Computed values

RuCuAl4 in P3m1, trigonal by HSE06 (remark: doubtful: it includes the strain energy of another functional's geometry) → enthalpy of formation -0.02 eV/atom
CaCu2GeS4 in I222 by HSE06 → calculated band gap 2.53 eV
CuCdInS3 in Cm, monoclinic by r2SCAN (remark: doubtful: the gap is so narrow that the bands may be inverted) → hole effective mass mh* harmonically averaged over directions 0.255 m₀
ScInO in R-3m, rhombohedral by rMS-RPBEl → electronic density of states near the Fermi level (within about 0.2 eV) 0.340 states/eV per atom
PbHgBr2I2 in C2/m, monoclinic by rVV10 → enthalpy of formation -0.85 eV/atom
stannite-type CuZn2InS4, +1.6% uniaxial strain along [110] by HSE06 → unit-cell parameter a 5.531 angstrom, c 10.91 angstrom, crystal density 4.352 g/cm³, mean nearest-neighbour (NN) spacing 2.362 angstrom, shortest In–neighbor distance in the first coordination shell 2.469 angstrom, first-shell In bond distance (max.) 2.474 angstrom
Tl2SnHg2Te4 in C2/m by PBEsol → bulk elastic modulus 27 GPa
ScNbMoGa in P4mm, tetragonal, +1% biaxial strain in the (110) plane, other dimensions held by r2SCAN → mean nearest-neighbour (NN) spacing 2.800 angstrom, shortest Mo–neighbor distance in the first coordination shell 2.719 angstrom, first-shell Mo bond distance (max.) 2.942 angstrom